Calculated properties

Crystal & Functional & Remark & d$_{TS}$(ad–S), shortest, lowest-barrier hop [Å] & Adatom height at the transition state of the easiest hop, relative to the clean surface's outermost atom [Å] & Bader partial charge at the lowest-barrier hop's transition state [e] & Hirshfeld spin moment (absolute value) of the diffusing adatom at the top of the lowest hopping barrier [Bohr magnetons] \\
\hline
Mg/1T-ZrS$_2$ monolayer (single adatom) & r2SCAN+rVV10 & may depend on the cell and k-mesh & 2.29 & 1.21 & 1.66 & 0.02 \\